With PBEsol, we obtain for substitutional Er on the Zn site in GaInZnO4 in R3m, no. 160 (ordered model, charge +1) (remark: its small supercell probably lowers the symmetry) an erbium–oxygen distance for the 3 closest oxygen neighbors of 2.11 Å, an Er–O bond-stretching stiffness for each of the 3 O atoms closest to Er of 10.1 eV/Å², a 4th shortest Er–O interatomic distance of 2.11 Å, an Er–O stretching force constant for the 4th nearest O atom of 10.5 eV/Å², a 5th shortest Er–O interatomic distance of 2.37 Å and an Er–O stretching force constant for the 5th nearest O atom of 1.6 eV/Å².